{"compound": "one Ca atom on free-standing monolayer 1H-MoTe2 with O in place of one Te of the upper face", "system": "where it lands from below", "method": "r2SCAN+rVV10", "remark": "the spin state depends on the k-mesh", "Hirshfeld spin population of Ca, N↑ − N↓ [μ_B]": 0.00, "total spin moment of the cell [μ_B]": 0.0}